cubic iridium (Fm-3m), atomic chlorine adsorbed on the (111) surface, (332) vicinal, no reconstruction, B step close-packed with triangular microfacet, terrace 12.5 Å, θ = 1 Cl per 8.1 Å of step, step-bound Cl, Ir coordination 1 (step edge), 1 (terrace) | DFT-PBEsol (remark: not checked against measurements; on a coarse k-mesh; may be a saddle) | energy above the most favorable binding site at the step: 0.48 eV
cubic titanium mononitride (Fm-3m), atomic carbon adsorbed on the (100) surface, unreconstructed, with the step along [010], on the vicinal (501) surface with terraces 10.5 Å wide, one C per 8.4 Å of step, with C at the step, bonded to 1 N of the step's edge and 1 Ti of the terrace | DFT-PBEsol (remark: not checked against measurements; the surface rearranges with the guest at the step, so a lower structure may exist; on a coarse k-mesh; may be a saddle) | energy above the most favorable binding site at the step: 0.68 eV